Computed values

RPBE//rev-vdW-DF2 gives cyclo[C(CHCH3)CCHCHCH]_ads → cyclo[C(CCH3)CCHCHCH]_ads + H_ads at the Ni/Si-terminated NiSi(111) surface (remark: not checked against measurements) a ΔE_r (each adsorbed species calculated separately) of 0.03 eV.
rev-vdW-DF2 predicts that the reaction BHBr* → BH* + Br* on W(110) (remark: not checked against measurements) has a ΔE_r (each adsorbed species calculated separately) of -0.92 eV.